DFT results

Crystal; Symmetry; Case; Method; Remark; Result
orthorhombic Zn3Sr2O5; #71; -; DFT (PBEsol); -; computed smallest direct gap 1.194 eV
rock-salt PbTe; Fm-3m; Li substituting for Pb, 1 in 16; HSE06 hybrid DFT; doubtful: it includes the strain energy of another functional's geometry; substitution energy -0.2 eV